DFT results

Within r2SCAN+rVV10, RuO4 adsorbed on a full inhibitor layer of butanoic acid (bound by nPrCOOH + OH* → C4H7O2* + H2O; 0.7 per nm²) on methylated amorphous SiO2 with 2.8 Si-CH3/nm² and 1.4 OH/nm² (model of SiOCH) (supercell area of 1.45 nm²) (remark: one patch of a glass that a learned potential made; the slab may have a lower form) is found to have a nearest-neighbour distance from the molecule's O to surface Si of 3.13 Å, a vertical distance of the precursor's Ru above the undisturbed layer's highest heavy atom of -0.8 Å and a net charge of the adsorbed molecule by Bader charge analysis of -0.05 e.
An O atom (bonded to 1 In and 2 Ga; to 1 In, 2 Ga and 1 Zn without the defect; 3.87 Å from the defect) at interstitial H (charge -1; as a hydroxyl; nearest metals Zn at 2.4 Å, Ga at 2.5 Å, Ga at 2.5 Å, In at 2.7 Å and Zn at 3.2 Å) in amorphous InGaZnO4 was studied in r2SCAN meta-GGA (remark: such values missed their lab check; a learned potential made the glass; metals trap two of the electrons, and in HSE06 such forms are almost never as stable as charge +1; includes a lasting rearrangement of the glass), where its NQCC C_Q for ¹⁷O equals 4.16 MHz and its EFG asymmetry parameter η equals 0.48.
gaseous SnH2Et2 (name: diethyldihydridotin) was studied in ωB97X-D3(BJ), where its distance from the tin centre to a ligand hydrogen atom equals 1.713 Å, its distance from the tin centre to a ligand carbon atom equals 2.138 Å, its angle C-Sn-C equals 108 degrees, its θ_min(C–Sn–H) equals 110 degrees, its maximum C-Sn-H angle equals 111 degrees and its angle H-Sn-H equals 109 degrees.
MoO2Cl2 adsorbed on a full inhibitor layer of aniline (bound by aniline → C6H6N* + ½ H2; 1.9 per nm²) on Ru(0001) (clean surface) (supercell area of 1.57 nm²) was studied in transition-state theory on rev-vdW-DF2//r2SCAN+rVV10 (remark: not checked against measurements; with estimated vibrations), where its Arrhenius desorption activation energy of the intact molecule at 400 °C equals 2.60 eV, its log10 of the first-order rate constant for molecular desorption in s⁻¹ at 250 °C equals -7.6, its log10 of the first-order rate constant for molecular desorption in s⁻¹ at 400 °C equals -2.0 and its log10 of the first-order rate constant for molecular desorption in s⁻¹ at 550 °C equals 1.5.